DFT results

compound; method; remark; result
one Mn atom adsorbed on the Ir(111) slab with an applied equibiaxial tensile strain of 3%; PBEsol; not checked against measurements; minimum activation energy for surface diffusion by hopping 0.271 eV
one Pt atom adsorbed on the Ta(110) slab with an applied equibiaxial tensile strain of 1.5%; RPBE; not checked against measurements; minimum activation energy for surface diffusion by hopping 0.622 eV
Al/Ru(10-10) (single adatom); r2SCAN+rVV10; "this method missed its lab check on barriers; the slab's magnetism may be an artefact"; "minimum activation energy for surface diffusion by hopping 0.380 eV; activation energy for surface diffusion by hopping, second-lowest-barrier direction 1.139 eV"
Os/Pt(111) (single adatom); RPBE; the same calculation in r2SCAN+rVV10 missed its lab check on barriers; minimum activation energy for surface diffusion by hopping 0.361 eV
Fe adatom on bare InP(110); rev-vdW-DF2; "the same calculation in r2SCAN+rVV10 missed its lab check on barriers; the adatom is metastable, as it's lower once it enters or rearranges the surface; it may sink or react before it hops; it lies within the top layers, so is no ordinary adatom; assumes that the spin changes freely along the path; functionals disagree on its spin"; "minimum activation energy for surface diffusion by hopping 0.496 eV; activation energy for surface diffusion by hopping, second-lowest-barrier direction 1.325 eV"
single S adatom on monolayer WSe2; r2SCAN+rVV10; "this method missed its lab check on barriers; the search for paths was incomplete; a saddle lies slightly off the traced path; assumes that the spin changes freely along the path"; minimum activation energy for surface diffusion by hopping 1.199 eV
a single Ir adatom on monolayer 1T-ZrS2; rev-vdW-DF2; the same calculation in r2SCAN+rVV10 missed its lab check on barriers; minimum activation energy for surface diffusion by hopping 0.574 eV
single Pd atom adsorbed on the pristine β-Si3N4(0001) surface; r2SCAN+rVV10; "this method missed its lab check on barriers; the surface is metastable, as it has a lower form"; minimum activation energy for surface diffusion by hopping 2.177 eV
In adatom on θ-TaN(0001) with 1 ML NH at the next N sites; rev-vdW-DF2; "the same calculation in r2SCAN+rVV10 missed its lab check on barriers; an idealized termination"; minimum activation energy for surface diffusion by hopping 0.099 eV
a single Mn adatom on Ti(0001) under 1.5% of biaxial compression; RPBE; "not checked against measurements; the adatom is metastable, as it's lower once it enters or rearranges the surface; functionals disagree on its spin"; minimum activation energy for surface diffusion by hopping 0.014 eV
In/Mo(211) (single adatom); RPBE; the same calculation in r2SCAN+rVV10 missed its lab check on barriers; "minimum activation energy for surface diffusion by hopping 0.215 eV; activation energy for surface diffusion by hopping, second-lowest-barrier direction 1.029 eV; Ea (exchange mechanism, adatom with surface atom) 1.539 eV"
one Pt atom adsorbed on the Ag(111) slab with an applied equibiaxial tensile strain of 1.5%; RPBE; not checked against measurements; minimum activation energy for surface diffusion by hopping 0.050 eV
a single V adatom on monolayer WS2; PBEsol; "the same calculation in r2SCAN+rVV10 missed its lab check on barriers; a closer site of lower spin may have been missed"; minimum activation energy for surface diffusion by hopping 0.782 eV
a single Y adatom on bare GaN(10-10); PBEsol; "the same calculation in r2SCAN+rVV10 missed its lab check on barriers; the adatom is metastable, as it's lower once it enters or rearranges the surface"; "minimum activation energy for surface diffusion by hopping 0.966 eV; activation energy for surface diffusion by hopping, second-lowest-barrier direction 2.952 eV"
single Si adatom on monolayer MoTe2; PBEsol; "the same calculation in r2SCAN+rVV10 missed its lab check on barriers; assumes that the spin changes freely along the path; functionals disagree on its spin"; minimum activation energy for surface diffusion by hopping 0.109 eV